Computed values

## orthorhombic KSnH (No. 40)
r2SCAN0 results
calculated E_gap: 1.67 eV

## trigonal MgY₂S₃ (No. 164)
DFT-PBEsol results
elastic stiffness coefficient c33: 136.6 GPa
elastic stiffness coefficient c44: 65.36 GPa
unscreened plasma energy averaged over polarisation directions: 3.574 eV
unscreened plasma energy in the basal plane: 4.279 eV
intraband plasma frequency ω_p (E ∥ c): 1.301 eV
ρ_0λ averaged over transport directions: 23.99 10⁻¹⁶ Ω m²

## tetragonal W₂SO₅ (No. 99), +1% biaxial strain parallel to (110)
DFT-PBEsol results
remark: doubtful: it relaxed to a cell whose proportions differ from the given one's by over 8%; without LO-TO splitting
highest Γ-point phonon frequency: 1028 cm⁻¹

## monoclinic K₂MgGeSeS₃ (No. 8)
DFT-PBEsol results
formation enthalpy: -1.04 eV per atom

## orthorhombic Ag₂O₃ (No. 43), -3% biaxial (100) strain at constant perpendicular cell length
DFT-r2SCAN results
calculated E_gap: 0.76 eV

## rhombohedral CsRbPtH₂ (No. 160)
MACE-MPA-0+D3(BJ) (machine-learned potential) results
elastic stiffness coefficient c44: 3.71 GPa
VRH Poisson's ratio: 0.367
aggregate compressional wave velocity V_P: 2.072 km/s
transverse wave speed c_T in a polycrystalline solid: 0.949 km/s
θ_D from elastic constants: 103.6 K

## L12 MnNi3 (Pm-3m)
DFT-PBEsol results
remark: without LO-TO splitting
highest Γ-point phonon frequency: 301 cm⁻¹

## tetragonal Hf₂Si (No. 140), -1.2% biaxial strain parallel to (001)
BEEF-vdW results
average volume per atom: 18.3 Å3/atom

## tetragonal HfTaIn₄ (No. 123)
HSE03 results
calculated E_gap: 0.00 eV

## tetragonal BaAlAgGe₂ (No. 119)
HISS+SOC results
electronic density of states near the Fermi level (within about 0.2 eV): 0.155 states/eV per atom

## monoclinic W₂SnS₃Se₃ (No. 8), -0.8% biaxial strain parallel to (001)
HSE06+D3(BJ) results
calculated E_gap: 0.95 eV

## InGa5Sb3As3 (P3m1)
DFT-r2SCAN results
theoretical density: 5.446 g/cm3
mean nearest-neighbour distance: 2.535 Å
lattice parameter a: 4.215 Å
cell length c: 20.88 Å
average Sb-site bond length (4 nearest neighbors): 2.640 Å